DFT results

crystal & method & remark & thermochemical threshold at 0 K [eV] \\
\hline
gas-phase DEA channel MgBr(NH$_{2}$) + e⁻ → MgBr⁻ + NH$_{2}$ & CCSD(T)//ωB97X-D3(BJ) & not checked against measurements & 1.90 \\